{"formula": "Nb2AlC MAX phase (10-10) surface", "xc": "r²SCAN", "remark": "on (10−10), next to Al and Nb", "Ea(N2* dissociation, r2SCAN) [eV]": 0.71, "energy barrier for dissociating gaseous N2 on the surface (r²SCAN) [eV]": 0.04, "EFS(N2 dissociation, adjacent fragments, r²SCAN) [eV]": -3.26, "energy of the N2 dissociation transition state with the r2SCAN functional [eV]": 0.038}
{"formula": "FeCo6Ga5 (010) surface", "sg": "Cmmm", "xc": "r²SCAN", "remark": "on (010), next to Co and Ga", "Ea(N2* dissociation, r2SCAN) [eV]": 3.46, "energy barrier for dissociating gaseous N2 on the surface (r²SCAN) [eV]": 3.01, "EFS(N2 dissociation, adjacent fragments, r²SCAN) [eV]": 1.65, "energy of the N2 dissociation transition state with the r2SCAN functional [eV]": 3.013}
{"formula": "Fe3GaAl2 (110) surface", "sg": "P4/mmm", "xc": "r²SCAN", "remark": "on (110), next to Al and Fe", "Ea(N2* dissociation, r2SCAN) [eV]": 1.41, "energy barrier for dissociating gaseous N2 on the surface (r²SCAN) [eV]": 1.09, "EFS(N2 dissociation, adjacent fragments, r²SCAN) [eV]": -2.23, "energy of the N2 dissociation transition state with the r2SCAN functional [eV]": 1.091}
{"formula": "Mn4Co5Ga (001) surface", "sg": "P4/mmm", "xc": "r²SCAN", "remark": "on (001), next to Co and Mn", "Ea(N2* dissociation, r2SCAN) [eV]": 1.46, "energy barrier for dissociating gaseous N2 on the surface (r²SCAN) [eV]": 1.19, "EFS(N2 dissociation, adjacent fragments, r²SCAN) [eV]": -1.18, "energy of the N2 dissociation transition state with the r2SCAN functional [eV]": 1.193}
{"formula": "Fe4Pt (100) surface", "sg": "I4/m", "xc": "r²SCAN", "remark": "on (100), next to Fe", "Ea(N2* dissociation, r2SCAN) [eV]": 1.31, "energy barrier for dissociating gaseous N2 on the surface (r²SCAN) [eV]": 0.78, "energy of the N2 dissociation transition state with the r2SCAN functional [eV]": 0.779}
{"formula": "BaAu (001) surface", "sg": "Pnma", "xc": "r²SCAN", "remark": "on (001), next to Au and Ba", "Ea(N2* dissociation, r2SCAN) [eV]": 2.27, "energy barrier for dissociating gaseous N2 on the surface (r²SCAN) [eV]": 2.02, "EFS(N2 dissociation, adjacent fragments, r²SCAN) [eV]": 1.88, "energy of the N2 dissociation transition state with the r2SCAN functional [eV]": 2.023}
{"formula": "YIrZn2 (010) surface", "sg": "Cmcm", "xc": "r²SCAN", "remark": "on (010), next to Y and Zn", "Ea(N2* dissociation, r2SCAN) [eV]": 1.23, "energy barrier for dissociating gaseous N2 on the surface (r²SCAN) [eV]": 0.88, "EFS(N2 dissociation, adjacent fragments, r²SCAN) [eV]": 0.19, "energy of the N2 dissociation transition state with the r2SCAN functional [eV]": 0.876}
{"formula": "Nb4CoSi (110) surface", "sg": "P4/mcc", "xc": "r²SCAN", "remark": "on the second side of (110), next to Nb", "Ea(N2* dissociation, r2SCAN) [eV]": 0.75, "EFS(N2 dissociation, adjacent fragments, r²SCAN) [eV]": -4.27}
{"formula": "Nb2S (001) surface", "sg": "C2/m", "xc": "r²SCAN", "remark": "on (001), next to Nb", "Ea(N2* dissociation, r2SCAN) [eV]": 2.49, "energy barrier for dissociating gaseous N2 on the surface (r²SCAN) [eV]": 1.79, "EFS(N2 dissociation, adjacent fragments, r²SCAN) [eV]": -1.85, "energy of the N2 dissociation transition state with the r2SCAN functional [eV]": 1.794}
{"formula": "Ta3B2", "sg": "P4/mbm", "case": "(201) surface", "xc": "r²SCAN", "remark": "on (201), next to B and Ta", "Ea(N2* dissociation, r2SCAN) [eV]": 0.42, "EFS(N2 dissociation, adjacent fragments, r²SCAN) [eV]": -3.25, "energy of the N2 dissociation transition state with the r2SCAN functional [eV]": -1.113}
{"formula": "BaIn2 (011) surface", "sg": "Imma", "xc": "r²SCAN", "remark": "on (011), next to Ba and In", "Ea(N2* dissociation, r2SCAN) [eV]": 3.08, "energy barrier for dissociating gaseous N2 on the surface (r²SCAN) [eV]": 2.88, "EFS(N2 dissociation, adjacent fragments, r²SCAN) [eV]": 1.87, "energy of the N2 dissociation transition state with the r2SCAN functional [eV]": 2.881}
{"formula": "Y4Fe3Al16 (001) surface", "sg": "P4/mmm", "xc": "r²SCAN", "remark": "on the Al side of (001), next to Al and Fe", "Ea(N2* dissociation, r2SCAN) [eV]": 0.87, "EFS(N2 dissociation, adjacent fragments, r²SCAN) [eV]": -2.37}
{"formula": "ThMn3Al2 (010) surface", "sg": "Cmmm", "xc": "r²SCAN", "remark": "on the ThMn side of (010), next to Mn and Th", "Ea(N2* dissociation, r2SCAN) [eV]": 0.85, "EFS(N2 dissociation, adjacent fragments, r²SCAN) [eV]": -5.01}
{"formula": "Mn3Al2Ge (131) surface", "sg": "Cmmm", "xc": "r²SCAN", "remark": "on (131), next to Al and Mn", "Ea(N2* dissociation, r2SCAN) [eV]": 1.48, "energy barrier for dissociating gaseous N2 on the surface (r²SCAN) [eV]": 1.31, "EFS(N2 dissociation, adjacent fragments, r²SCAN) [eV]": -0.65, "energy of the N2 dissociation transition state with the r2SCAN functional [eV]": 1.312}
{"formula": "Nb3B2", "sg": "P4/mbm", "case": "(201) surface", "xc": "r²SCAN", "remark": "on (201), next to B and Nb", "Ea(N2* dissociation, r2SCAN) [eV]": 0.60, "EFS(N2 dissociation, adjacent fragments, r²SCAN) [eV]": -3.00, "energy of the N2 dissociation transition state with the r2SCAN functional [eV]": -0.804}
{"formula": "Fe5Be (010) surface", "sg": "Cmmm", "xc": "r²SCAN", "remark": "on the Fe side of (010), next to Fe", "Ea(N2* dissociation, r2SCAN) [eV]": 1.52, "energy barrier for dissociating gaseous N2 on the surface (r²SCAN) [eV]": 0.54, "EFS(N2 dissociation, adjacent fragments, r²SCAN) [eV]": -1.01, "energy of the N2 dissociation transition state with the r2SCAN functional [eV]": 0.544}
{"formula": "VFe", "sg": "Pm-3m", "case": "(110) surface", "xc": "r²SCAN", "remark": "on (110), next to Fe and V", "Ea(N2* dissociation, r2SCAN) [eV]": 0.47, "EFS(N2 dissociation, adjacent fragments, r²SCAN) [eV]": -1.70, "energy of the N2 dissociation transition state with the r2SCAN functional [eV]": -1.040}
{"formula": "CaY3Ir8 (0001) surface", "sg": "R3m", "xc": "r²SCAN", "remark": "on the Ca side of (0001), next to Ca and Ir", "Ea(N2* dissociation, r2SCAN) [eV]": 1.01, "energy barrier for dissociating gaseous N2 on the surface (r²SCAN) [eV]": 0.58, "EFS(N2 dissociation, adjacent fragments, r²SCAN) [eV]": 0.52, "energy of the N2 dissociation transition state with the r2SCAN functional [eV]": 0.583}
{"formula": "Mn2FeAl3 (103) surface", "sg": "P4/mmm", "xc": "r²SCAN", "remark": "on (103), next to Al and Mn", "Ea(N2* dissociation, r2SCAN) [eV]": 1.50, "energy barrier for dissociating gaseous N2 on the surface (r²SCAN) [eV]": 1.26, "EFS(N2 dissociation, adjacent fragments, r²SCAN) [eV]": -0.72, "energy of the N2 dissociation transition state with the r2SCAN functional [eV]": 1.263}
{"formula": "BaAu2 (10-11) surface", "sg": "P6/mmm", "xc": "r²SCAN", "remark": "on (10−11), next to Au and Ba", "Ea(N2* dissociation, r2SCAN) [eV]": 5.05, "energy barrier for dissociating gaseous N2 on the surface (r²SCAN) [eV]": 4.90, "EFS(N2 dissociation, adjacent fragments, r²SCAN) [eV]": 4.46, "energy of the N2 dissociation transition state with the r2SCAN functional [eV]": 4.902}
{"formula": "Fe6GaAl5", "sg": "Cmmm", "case": "(010) surface", "xc": "r²SCAN", "remark": "on the FeAl side of (010), next to Al and Fe", "Ea(N2* dissociation, r2SCAN) [eV]": 1.61, "energy barrier for dissociating gaseous N2 on the surface (r²SCAN) [eV]": 1.28, "EFS(N2 dissociation, adjacent fragments, r²SCAN) [eV]": -2.05, "energy of the N2 dissociation transition state with the r2SCAN functional [eV]": 1.275}